ωB97X-D3(BJ) gives the post-reaction complex for the gas-phase ligand metathesis TaBr5 + Al(C2H5)3 → Ta(C2H5)Br4 + Al(C2H5)2Br (singlet) a distance between the Ta and Br atoms whose bond is broken in the reaction of 2.71 angstrom, a MBO(Ta–Br) for the bond broken during the reaction of 0.60, a distance between the Al and C atoms whose bond is broken in the reaction of 3.71 angstrom, a MBO(Al–C) for the bond broken during the reaction of 0.00, a Ta–C distance (bond formed in the reaction) of 2.16 angstrom and a Ta-C Mayer bond order (bond formed by the reaction) of 1.13. ωB97X-D3(BJ) gives the transition state of the gas-phase ligand metathesis of TaBr5 with Si2H6 yielding TaHBr4 and SiH3SiH2Br (singlet path) a breaking Ta–Br bond length of 2.71 angstrom, a Mayer bond order of the breaking Ta–Br bond of 0.53, a breaking Si–H bond length of 1.80 angstrom, a Mayer bond order of the breaking Si–H bond of 0.30, a r_Ta–H (forming bond) of 1.80 angstrom and a Mayer bond order (MBO) of the Ta–H bond being formed of 0.59. ωB97X-D3(BJ) predicts that the post-reaction complex for the gas-phase ligand metathesis TaBr5 + AlI3 → TaBr4I + AlBrI2 (singlet) has a distance between the Ta and Br atoms whose bond is broken in the reaction of 2.72 angstrom, a MBO(Ta–Br) for the bond broken during the reaction of 0.56, a distance between the Al and I atoms whose bond is broken in the reaction of 5.66 angstrom, a MBO(Al–I) for the bond broken during the reaction of 0.00, a Ta–I distance (bond formed in the reaction) of 2.59 angstrom and a Ta-I Mayer bond order (bond formed by the reaction) of 1.41.